DFT results

Calculations on tetragonal intermetallic Hf₂Hg in #139 (geometry optimized at the r²SCAN level) with LAK + Boltzmann transport with a constant mean free path (remark: the same calculation in r2SCAN missed its lab check; the lattice has imaginary phonons at 295 K in one or more functionals; the mean Hall coefficient's sign depends on the scattering that is assumed) yield an ordinary RH (B ∥ a, B → 0, 295 K) of 0.620 ×10⁻¹⁰ m³/C, an ordinary weak-field Hall coefficient at 295 K with the field along the c axis (negative for electron-like carriers) of 0.526 ×10⁻¹⁰ m³/C and an ordinary ⟨RH⟩ (295 K, B → 0, orientation average) of 0.589 ×10⁻¹⁰ m³/C.
With ωB97M-V//ωB97X-D3(BJ), we obtain for the gas-phase dissociative ionization e⁻ + Ga(allyl)3 → Ga(allyl)2 + allyl⁺ + 2 e⁻ (remark: not checked against measurements) a thermochemical threshold at 0 K of 10.46 eV.
Calculations on NbI₃ on the Si-terminated (101̄2) surface of NbSi₂ with rev-vdW-DF2 (remark: the surface itself rearranges) yield a d_min(Nb–Si), adsorbate Nb to surface Si of 2.57 Å, a shortest Nb-Nb bond length at the adsorbate/surface interface of 2.96 Å, a d_min(I–Nb), adsorbate I to surface Nb of 2.93 Å and a longest Nb–I bond in the adsorbed species of 2.90 Å.
With HSE06 on r2SCAN+rVV10 geometries, we obtain for HfO₂ in space group Pca2₁ (No. 29) ((011)-oriented film, +2% biaxial strain) (remark: not checked against measurements) a theoretical band gap Eg of 6.1 eV.
With r2SCAN+rVV10, we obtain for the etch step (*O)2(*SiH)SiH + H2O2(g) → (*O)(*SiH)SiH(OH) + *OOH (H2O2 breaking the Si-O back bond; O inserted in two of its back bonds) on H-terminated Si(100)-(2×1) (one H per dimer atom) (1.18 nm² supercell) an outward surface dipole change per cell from before to after the step, with any gas-phase product removed of -0.20 e Å.
Calculations on an O atom (bonded to 1 In and 2 Zn at 1.87 to 2.00 Å) in a-In–Ga–Zn–O with cation ratio In:Ga:Zn = 3:1:2 (no defects, quench #5) with LAK on r2SCAN geometries (remark: such values missed their lab check; a learned potential made the glass) yield a C_Q (e²qQ/h) of ¹⁷O of 3.58 MHz.
Calculations on an In atom (bonded to 6 O; 3.46 Å from the defect) at interstitial H (charge -1; as H on metal; nearest metals Zn at 1.6 Å, In at 2.1 Å, Zn at 2.8 Å, In at 3.0 Å and Ga at 3.3 Å) in a-InGaZnO₄ with DFT (r2SCAN) (remark: not checked against measurements; a learned potential made the glass; usually not the lowest form at this charge; without the cell's charged background, about 0.2 eV higher per unit of positive charge; with the core hole its sign may differ) yield an initial-state chemical shift of the In 1s binding energy from its mean in the defect-free film of 0.08 eV and an initial-state indium 1s core-electron binding energy minus that of the same atom without the defect of -0.02 eV.
Calculations on the gas-phase dissociation Ta(NtBu)F2 → TaF2 + NtBu with PBE0-D3(BJ)//ωB97X-D3(BJ) (remark: not checked against measurements; a ground state's spin is unsure) yield a BDE(0 K) of 5.82 eV.
With hybrid DFT (HSE06), we obtain for V_O defect in the interface region of a-SiO₂ on a-InGaZnO₄, interface model 2 (1.8 Å into the a-SiO₂ from interface 2) (remark: one site in one model; a metastable level; this method missed its lab check) a (+1/0) charge transition level above the VBM of amorphous InGaZnO₄ of 2.20 eV.
Calculations on oxygen interstitial defect in amorphous In-Ga-Zn oxide of metal composition In:Ga:Zn = 2:3:1 (at a site where it rests at charge 0 as a peroxide ion, with O bonded to Ga at 1.94 Å, In at 2.25 Å, Ga at 2.29 Å, and O bonded to In at 2.21 Å, In at 2.35 Å) with hybrid DFT (HSE06) (remark: a learned potential made the glass; not checked against measurements, and a related check on crystals missed; a single hole may be bound too weakly; one site in one model; a lower form of another sort isn't counted) yield an effective U of the defect of -1.14 eV.
With r2SCAN+rVV10, we obtain for one CO molecule in reduced-density amorphous SiO₂ (most stable site in a single supercell, center 3.02 Å from the nearest unperturbed host atom, shortest guest–host distance d(C–O) = 3.00 Å, static) (remark: the glass is a bond-switching model) a highest harmonic frequency of the guest (host atoms fixed) of 2180 cm^-1, a 2nd largest harmonic wavenumber of the guest species with the host immobilized of 130 cm^-1, a rigid-host harmonic frequency ω of guest mode 3 (in descending order of frequency) of 100 cm^-1, a 4th highest guest harmonic frequency in the frozen-host approximation of 90 cm^-1, a 5th highest guest harmonic frequency in the frozen-host approximation of 60 cm^-1 and a 6th highest guest harmonic frequency in the frozen-host approximation of 50 cm^-1.
With rev-vdW-DF2//r2SCAN+rVV10, we obtain for the reaction ZrCl3* + F* → Zr vacancy + ZrFCl3(g) at a top Zr atom (originally bonded to 6 F) on a-ZrF₄ (surface unit cell of 1.39 nm²) (remark: not checked against measurements; a state may be metastable; one site of one small amorphous model) an etch product desorption energy of 1.44 eV.
With r2SCAN+rVV10//rev-vdW-DF2, we obtain for CH₃C(CH₂)OH on Ru(101̄1) (remark: the same calculation in rev-vdW-DF2 missed its lab check) a binding energy to the surface (negative if bound) of -2.05 eV and a formation energy taking CH₄(g), H₂O(g) and H₂(g) as reference states of 1.67 eV.
Calculations on the coincidence interface of RuAl(110) with Al-terminated α-Al2O3(0001) (commensurate 8:5 interface supercell, rotated 0°, Al₂O₃ strained 2.3%/0.3%) with DFT (r2SCAN) (remark: an idealized interface; a lower structure may exist; the conductor's atoms have changed the termination; the interface was relaxed in a higher electronic state) yield a shortest Al-Al distance across the interface of 2.63 Å, a minimum Al-O separation across the interface of 1.77 Å, a minimum Ru-Al separation across the interface of 2.45 Å and a minimum Ru-O separation across the interface of 3.27 Å.
With rev-vdW-DF2, we obtain for substitutional P at the Al site 2.7 Å below the Al-terminated γ-TiAl(110) surface (hkl relative to the axes of the 4-atom unit cell) a height of P relative to the top atomic plane of the clean surface of -2.71 Å, an off-site displacement of P of 0.02 Å, a shortest P–Al distance of 2.70 Å, a shortest P–Ti distance of 2.74 Å, a q_Bader(P) of -1.69 e and a maximum displacement of the host atoms of 0.11 Å.
Calculations on gaseous TaI3⁻ (quartet, anion of: tantalum triiodide) with r2SCAN-D4//ωB97X-D3(BJ) (remark: the doublet is spin-contaminated, so the true gap may differ much) yield a change in electronic energy from quartet to doublet of 0.40 eV.